Calculations on one Ta adatom on freestanding perfect 1H-WSe<sub>2</sub> monolayer with the in-plane lattice expanded by 2% biaxially (at the site where it adsorbs) with r²SCAN+rVV10 yield a Bader charge of Ta of 0.73 e, a Hirshfeld moment of Ta of 3.00 μB, a net spin moment of 5 μB, a shortest Ta-Se distance of 2.53 Å and a shortest Ta-W distance of 3.16 Å. With r²SCAN on r²SCAN+rVV10 geometries, we obtain for a surface Ta atom (bonded to 5 N, and to Cl and Zr of the adsorbate; 0.5 Å below the adsorbate-free surface's top heavy atom; one of 2 alike) beside intact adsorbed ZrCl4 on structurally distorted (100)-oriented cubic TaN with a bare surface (surface coverage 0.65 nm⁻²) (remark: the thin slab distorts; the surface is metastable, as it has a lower form) a Bader charge of Ta (ground state) of 1.76 e and a Bader charge of Ta (with the core hole, counting its charge) of 1.28 e.